Simulation summary

SiO2 on biaxially strained Si0.75Ge0.25(001) (in-plane lattice constant of Si), Si dangling bond (backed by two Si and one Ge, a model of the Pb1 centre) near the interface, 1.0 Å into the Si0.75Ge0.25 from interface 1, total charge 0, reaction: Si-H + NH3 → Si-NH2 + H2 / HISS (remark: one path at one site in one model; the bonds that change differ from those named; an end point may not be fully relaxed; not checked against measurements) / energy of the transition state relative to the neutral passivated site alone and NH3 in the gas: 2.00 eV / energy of the final state relative to the neutral passivated site alone and NH3 in the gas: 0.17 eV